When triclinic Pt1 S2 Sn1 Te2 in P$\bar{1}$ is calculated with LDA, the energy of mixing from SnPtTe4 and SnPtS4 in the C2/m structure is 41.57 meV/atom.